Simulation summary

Calculations on a (101) slab of Hf4SiP [P4/mcc, #124] (6.0 Å thick film) with r²SCAN+SOC (remark: doubtful: it includes the strain energy of another functional's geometry) yield a specific surface energy of 2.2 J m⁻².